DFT results

[optB88-vdW//rev-vdW-DF2] the reaction Al(C2H5)2Cl* → Al(C2H5)2* + Cl* on Al/Cu-terminated θ-CuAl2(101) (remark: this method puts whole depositions too far uphill): ΔE_rxn (species adsorbed separately) = 0.18 eV
[r2SCAN+rVV10//rev-vdW-DF2] AlClI2* → AlClI* + I* over the clean Al-terminated D023-ZrAl3(110) surface (remark: this method puts whole depositions too far uphill): ΔE_rxn (species adsorbed separately) = -0.14 eV
[RPBE//rev-vdW-DF2] the reaction CF2C(O)O* → CF2* + CO2* on Rh(100) (remark: not checked against measurements): ΔE_rxn (species adsorbed separately) = -0.37 eV
[ωB97M-V//r2SCAN+rVV10] otherwise unpassivated InP(110) surface, reaction C2H5* + H* → C2H6(g) (recombinative desorption) at two bonded surface atoms (In-C2H5 and P-H), in-plane supercell area 1.47 nm² (remark: not checked against measurements): reaction energy to the separated products = -0.04 eV, energy of reaction to the adsorbed products (desorption not included) = -0.38 eV, desorption energy of the gaseous product = 0.34 eV
[r2SCAN+rVV10] Si(110) with a monolayer of H (one on each outermost Si atom), etch step (*Si)(*SiH)2SiF + H2O2(g) → (*SiH)2SiF(OH) + *Si(OH) (H2O2 breaking the Si-Si back bond), A_cell = 1.25 nm² (remark: not checked against measurements): ΔE (separated reactants → product) = -4.86 eV
[rev-vdW-DF2] reaction Ru(acac)2(CO)2* + O* → Ru(CH3C(O)CHC(CH2)O)(acac)(CO)2* + OH* on Ru(10-11), acac: acetylacetonate (remark: this method puts whole depositions too far uphill): ΔE_rxn (species adsorbed separately) = -0.29 eV
[RPBE//r2SCAN+rVV10] Ti(0001) with 7.6 F/nm² on the terrace, etch step *TiF3 + *F → TiF4(g) (the Ti is an adatom, and takes F from the terrace), 1.19 nm² slab cell (remark: not checked against measurements; its electronic state is in doubt; r2SCAN+rVV10's magnetism here may be an artefact): reaction energy to the separated products = 2.22 eV, ΔE_rxn before desorption of the products = 0.38 eV, product desorption energy = 1.84 eV
[rev-vdW-DF2] the reaction H2O* → OH* + H* on Mo(321) precovered with 3.6 N(CH3)2 per nm², 1.11 nm² cell (remark: not checked against measurements): ΔE_rxn (species adsorbed separately) = -1.82 eV
[rev-vdW-DF2//r2SCAN+rVV10] otherwise clean Ge(001)-(2×1) surface, reaction NH2* → NH* + H* (decomposition of an adsorbed fragment; the group's H moves to a surface Ge atom that is two bonds from its site, and its N atom bonds to a surface Ge atom that is bonded to its site) at neighbouring atoms of two dimers in one row (Ge-NH2 and Ge-H), in-plane supercell area 2.56 nm² (remark: not checked against measurements): E_rxn to the product, at the best site located = 0.32 eV
[r2SCAN+rVV10] clean Si0.5Ge0.5(001)-2×1, strained to the lattice of Si (−2.0%), reaction N (adatom) + Si (top layer) → N (top layer) + Si (adatom) (an adatom's exchange into the top layer), 2.36 nm² cell (remark: not checked against measurements; a bare dimer is flat rather than buckled in some state; one random arrangement of the alloy): reaction energy = 0.72 eV
[rev-vdW-DF2] CH3CH2CH2CH2* → CH3CH2CH2CH* + H* on Al/Ru-terminated RuAl(110) (remark: not checked against measurements): ΔE_rxn (species adsorbed separately) = -0.29 eV
[HSE06-D3(BJ)//r2SCAN+rVV10] otherwise H-passivated InN(0001) slab with the 2×2 N-adatom structure, reaction OH* + H* → H2O(g) (recombinative desorption) at an adatom and the nearest rest atom (N-H and In-OH), in-plane supercell area 1.30 nm² (remark: not checked against measurements): energy of reaction to the adsorbed products (desorption not included) = 2.43 eV